Calculated properties

| crystal | case | theory | remark | binding energy (positive if bound) relative to 2 separate atoms of interstitial H 4.9 Å into the amorphous InGa3Zn2O8 (Fermi level at the VBM of amorphous InGa3Zn2O8) [eV] | binding energy (positive if bound) relative to 2 separate atoms of interstitial H 4.9 Å into the amorphous InGa3Zn2O8 (Fermi level at mid-gap of amorphous InGa3Zn2O8) [eV] | binding energy (positive if bound) relative to 2 separate atoms of interstitial H 4.9 Å into the amorphous InGa3Zn2O8 (Fermi level at the CBM of amorphous InGa3Zn2O8) [eV] |
|---|---|---|---|---|---|---|
| O vacancy with 2 added H atoms near the amorphous HfO₂/amorphous InGa₃Zn₂O₈ interface | 2.5 Å deep in a-InGa₃Zn₂O₈, measured from interface 1 | r2SCAN | one site in one model; includes a wider rearrangement of the stack; a lower structure may be missing; the passivant doesn't stay bonded at the defect; not checked against measurements | -0.09 | -0.09 | -0.09 |